formula & symmetry & method & result \\
\hline
cubic Fr$_2$YCuCl$_6$ & Fm$\bar{3}$m, No. 225 & r2SCAN+rVV10 & formation enthalpy -2.17 eV/atom \\
rhombohedral BaRhCuZn & R3m, No. 160 & r²SCAN & bulk modulus 61 GPa \\
orthorhombic BaCa$_2$PdO$_5$ & Immm, No. 71 & r²SCAN & V$_{zz}$ at the Ba nucleus 14.6 ×10²¹ V/m²; electric field gradient asymmetry η at the barium nucleus 0.15; magnitude of e²qQ/h at the Ba site 83.1 MHz; max. NQR freq. (Ba) 41.7 MHz; V$_{zz}$ at the Ca nucleus -2.18 ×10²¹ V/m²; electric field gradient asymmetry η at the calcium nucleus 0.47 \\
tetragonal Mg$_5$AgIn$_8$ & I$\bar{4}$, No. 82 & r²SCAN & bare plasma frequency ω$_{pl}$ 4.75 eV; rms Fermi velocity ⟨v_F²⟩^(1/2) 7.93 ×10⁵ m/s; bulk resistivity × electron mean free path 18.8 ×10⁻¹⁶ Ω m²; ω$_p$,min 4.53 eV; maximum plasma energy ħω_p 4.86 eV; resistivity scaling figure of merit ρλ for the best axis 18.0 ×10⁻¹⁶ Ω m² \\
rhombohedral Ag$_6$TeF$_{12}$ & R$\bar{3}$, No. 148 & r²SCAN & average Ag Bader charge 0.96 e; average Te Bader charge 2.80 e; average F Bader charge -0.71 e \\
tetragonal Ca$_4$Ti$_3$O$_{10}$ & I4/mmm, No. 139 & HSE & calculated E$_g$ 3.39 eV \\
monoclinic Sr$_6$AlRu$_2$O$_{12}$ & C2/m, No. 12 & r²SCAN & V$_{zz}$ at the Al nucleus -1.72 ×10²¹ V/m²; electric field gradient asymmetry η at the aluminum nucleus 0.05; magnitude of e²qQ/h at the Al site 6.11 MHz; max. NQR freq. (Al) 1.83 MHz; V$_{zz}$ at the Ru nucleus 2.68 ×10²¹ V/m²; electric field gradient asymmetry η at the ruthenium nucleus 0.92 \\
monoclinic PuHCl$_6$ & C2/c, No. 15 & r2SCAN+rVV10 & NN H–Cl separation 1.55 Å; NN Pu–Cl separation 2.45 Å \\